Calculated properties

orthorhombic Sb₂Se₃, interstitial H by r2SCAN+rVV10 → distance from the H atom to its nearest neighbour, Se (charge +1) 1.49 Å, distance from the H atom to its nearest neighbour, Sb (charge -1) 1.78 Å
loss of one H atom from adsorbed CH₃CH₂I to the Ru(0001) surface, leaving CH₃CHI* and H*, at a chlorine precoverage of 5.9 atoms per nm², A = 1.02 nm² by rev-vdW-DF2 (remark: this method missed its lab check on clean surfaces' barriers; the barrier may be too high, as the path starts above the reactants' lowest state) → activation barrier from the adsorbed reactant 0.95 eV, reverse activation barrier from the separately adsorbed products 0.65 eV
tetragonal perovskite PbTiO₃, Er substitutional on Pb, atoms exchanged with reservoirs of the pure elements by r2SCAN with HSE06 band edges (remark: the guest's 4f shell is frozen; not checked against measurements) → formation energy with Fermi level in mid gap -5.94 eV, most stable charge with Fermi level in mid gap 1 e
Y in place of Hf at the 180° domain wall on (010) in polar orthorhombic (Pca21) Hf0.5Zr0.5O2, with the tetragonal pattern kept and the polar layers in register, cations ordered in planes that alternate along c, at -2% biaxial strain across the polar axis, charge -1, defect at (0, 0, 0) of the non-polar parent's cell, one defect per 53 Å² of wall, wall moving with oxygen staying in its cation tetrahedron by r2SCAN on r2SCAN+rVV10 geometries (remark: not checked against measurements; the wall slides freely from some places; uncorrected for its images' field, which can attract the wall) → highest overall climb for the wall to pass the defect (easier direction) 0.423 eV, highest overall climb for the wall to pass the defect (harder direction) 0.532 eV